Compound	Case	Method	Remark	Result
In-Zn-O in the amorphous phase (In:Zn at. ratio 1:1)	O atom (bonded to 2 In and 1 Zn; to 3 In and 1 Zn without the defect; 3.99 Å from the defect) at an O vacancy (charge +2; the missing O was bonded to 3 In and 1 Zn; nearest metals Zn at 1.8 Å, In at 2.5 Å, In at 2.7 Å, In at 2.7 Å and Zn at 3.0 Å)	HSE06 on r2SCAN geometries	such values missed their lab check; a learned potential made the glass; includes a lasting rearrangement of the glass	¹⁷O C_Q 5.44 MHz
amorphous InGaZnO_x (In/Ga/Zn molar ratio 1/3/2)	O atom (bonded to 1 In and 2 Ga at 1.85 to 2.32 Å), defect-free, quenched sample 6	r2SCAN	such values missed their lab check; a learned potential made the glass	¹⁷O C_Q 5.76 MHz; asymmetry ηQ of the quadrupole coupling tensor 0.38
amorphous InGaZnO_x (In/Ga/Zn molar ratio 2/1/2)	O atom (bonded to 1 Ga and 2 Zn; to 1 Ga and 3 Zn without the defect; 3.22 Å from the defect) at an O vacancy holding two H (charge +2; as one H on metal and a hydroxyl; the missing O was bonded to 1 In, 1 Ga and 1 Zn; nearest metals Ga at 1.7 Å, In at 2.3 Å, Zn at 2.4 Å, In at 3.3 Å and Zn at 3.4 Å)	LAK on r2SCAN geometries	such values missed their lab check; a learned potential made the glass	¹⁷O C_Q -4.12 MHz
In-Ga-O in the amorphous phase (In:Ga at. ratio 1:2)	O atom (bonded to 1 In and 2 Ga at 1.85 to 2.17 Å), defect-free, quenched sample 4	r2SCAN	such values missed their lab check; a learned potential made the glass	¹⁷O C_Q 5.17 MHz; asymmetry ηQ of the quadrupole coupling tensor 0.29